DFT results

Calculations on Ir1 Pt8 (space group I4/mmm, no. 139) with DFT (PBEsol) yield a density of states within about 0.2 eV of the Fermi level of 1.765 states/eV per atom, a shear modulus (Hill average) of 81.36 GPa, a Young's modulus (Hill average) of 223.7 GPa, an elastic constant C11 of 410.2 GPa, an elastic constant C12 of 227.5 GPa and an elastic constant C13 of 255.8 GPa. Calculations on the (100) surface of MgLaPd2Zn (space group I-4m2) (6.0 Å film) with hybrid DFT (HSE06) yield a density of states within about 0.2 eV of the Fermi level of 0.299 states/eV per atom. Calculations on Ag3 Mg3 Pd2 (space group P6̄2m, no. 189) with optB88-vdW yield a density of states within about 0.2 eV of the Fermi level of 0.336 states/eV per atom. With DFT (r2SCAN), we obtain for the (100) surface of Sc5Bi (space group Cmmm) (4.5 Å film) a density of states within about 0.2 eV of the Fermi level of 1.841 states/eV per atom. Calculations on Pd4 Zn5 Zr1 (space group P4/mmm, no. 123) with HSE12s yield a density of states within about 0.2 eV of the Fermi level of 0.322 states/eV per atom. Calculations on the (1 0 0) surface of Cu3 Ni1 Pt2 (space group C2/m, no. 12) (15.6 Å thick film) with HSE12s yield a density of states within about 0.2 eV of the Fermi level of 0.366 states/eV per atom. Calculations on the (010) surface of Zr6N5O (space group C2/m) (9.7 Å film) with DFT (r2SCAN) yield a density of states within about 0.2 eV of the Fermi level of 0.515 states/eV per atom. Calculations on the (100) surface of V2PtNi8 (space group C2/m) (12.4 Å film) with vdW-DF3-opt2 yield a density of states within about 0.2 eV of the Fermi level of 1.154 states/eV per atom. With DFT (r2SCAN), we obtain for the (1 1 0) surface of Fe1 Ru1 Sc1 Ta1 (space group F4̄3m, no. 216) (8.7 Å thick film) a density of states within about 0.2 eV of the Fermi level of 0.748 states/eV per atom. With r²SCAN+SOC, we obtain for the (0 0 1) surface of Ga2 Ir1 Sc1 (space group P2₁/m, no. 11) (9.6 Å thick film) a density of states within about 0.2 eV of the Fermi level of 0.409 states/eV per atom. Calculations on the (001) surface of HfTiN (space group C2/m) (9.7 Å film) with hybrid DFT (HSE06) yield a density of states within about 0.2 eV of the Fermi level of 0.625 states/eV per atom. Calculations on the (0 0 1) surface of Ge1 Pt1 Zr1 (space group Pnma, no. 62) (3.8 Å thick film) with DFT (PBEsol) yield a density of states within about 0.2 eV of the Fermi level of 1.017 states/eV per atom. With DFT (PBEsol), we obtain for Ag5 Ba1 Zn2 (space group Immm, no. 71) a density of states within about 0.2 eV of the Fermi level of 0.429 states/eV per atom. Calculations on the (112̄0) surface of Ag2 Sr1 Zn1 (space group R3m, no. 160) (4.5 Å thick film) with DFT-LDA yield a density of states within about 0.2 eV of the Fermi level of 0.342 states/eV per atom. With DFT (PBEsol), we obtain for the (1 1 0) surface of Al2 Fe1 Ru1 (space group Fm3̄m, no. 225) (4.1 Å thick film) a density of states within about 0.2 eV of the Fermi level of 1.147 states/eV per atom, a spin polarisation near the Fermi level of -55.02 % and a largest spin moment on one atom of 2.404 μB. Calculations on the (110) surface of V2Sn (space group I4/mmm) (11.4 Å film) with SCAN+rVV10 yield a density of states within about 0.2 eV of the Fermi level of 1.133 states/eV per atom. Calculations on the (1 0 0) surface of Mg1 Pt2 Sc2 (space group P4/mbm, no. 127) (3.7 Å thick film) with DFT-LDA yield a density of states within about 0.2 eV of the Fermi level of 0.873 states/eV per atom. With hybrid DFT (HSE06), we obtain for the (1 1 0) surface of Ga1 Ni8 Pt2 (space group C2/m, no. 12) (10.4 Å thick film) a density of states within about 0.2 eV of the Fermi level of 0.242 states/eV per atom, a spin polarisation near the Fermi level of -7.15 % and a largest spin moment on one atom of 1.105 μB. With hybrid DFT (HSE06), we obtain for a (10-10) film of Ca3RhIn3Ge2 (about 13 Å thick (on the ordered crystal's own axes)) a density of states within about 0.2 eV of the Fermi level of 0.520 states/eV per atom. Calculations on Al1 Cu2 Pt1 (space group F4̄3m, no. 216) with r²SCAN+SOC yield a density of states within about 0.2 eV of the Fermi level of 0.309 states/eV per atom and a mean Fermi velocity of 10.14 10⁵ m/s. Calculations on L12 AgCu₃ with TM yield a density of states within about 0.2 eV of the Fermi level of 0.313 states/eV per atom. With BEEF-vdW, we obtain for MgHfZn (space group P4/nmm) a density of states within about 0.2 eV of the Fermi level of 0.559 states/eV per atom, a shear modulus (Hill average) of 38.94 GPa, a Young's modulus (Hill average) of 97.62 GPa, an elastic constant C11 of 104.5 GPa, an elastic constant C12 of 40.97 GPa and an elastic constant C13 of 55.18 GPa. With MS-B86bl, we obtain for the (0 0 1) surface of S1 Sc3 Se2 (space group Immm, no. 71) (11.4 Å thick film) a density of states within about 0.2 eV of the Fermi level of 0.467 states/eV per atom. Calculations on the (110) surface of ThSi2-type YSi2 (space group I41/amd) (11.1 Å film) with DFT (r2SCAN) yield a density of states within about 0.2 eV of the Fermi level of 0.450 states/eV per atom. With HSE06+D3(BJ), we obtain for HfTiVSe6 (space group Cm) a density of states within about 0.2 eV of the Fermi level of 0.213 states/eV per atom, a spin polarisation near the Fermi level of 21.98 % and a largest spin moment on one atom of 1.728 μB. Calculations on a (110)-oriented film of C5 Ti6 (ca. 9 Å thick, outermost titanium exchanged for niobium) with hybrid DFT (HSE06) yield a density of states within about 0.2 eV of the Fermi level of 0.301 states/eV per atom, a spin polarisation near the Fermi level of 11.07 % and a largest spin moment on one atom of 0.184 μB. With DFT-LDA, we obtain for the (1 0 0) surface of Ga1 Se1 Zr1 (space group P4/nmm, no. 129) (3.7 Å thick film) a density of states within about 0.2 eV of the Fermi level of 0.519 states/eV per atom. With DFT (PBEsol), we obtain for a 2D slab of As1 Hf2 Si1 Te2 (space group P4̄m2, no. 115) (2-layer slab) a density of states within about 0.2 eV of the Fermi level of 0.220 states/eV per atom. With DFT (PBEsol), we obtain for the (1 1 0) surface of Ag2 Al1 Y3 (space group P4/mmm, no. 123) (10.1 Å thick film) a density of states within about 0.2 eV of the Fermi level of 0.939 states/eV per atom. Calculations on the (11-20) surface of ScAuGa (space group P63/mmc) (4.4 Å film) with DFT (r2SCAN) yield a density of states within about 0.2 eV of the Fermi level of 0.796 states/eV per atom. With DFT (r2SCAN), we obtain for Ni4 Rh3 (space group I4/mmm, no. 139) a density of states within about 0.2 eV of the Fermi level of 1.010 states/eV per atom, a spin polarisation near the Fermi level of -43.93 % and a largest spin moment on one atom of 0.938 μB. With DFT (PBEsol), we obtain for the (0 0 1) surface of Al2 Co1 Hf1 (space group Cmcm, no. 63) (13.2 Å thick film) a density of states within about 0.2 eV of the Fermi level of 0.453 states/eV per atom.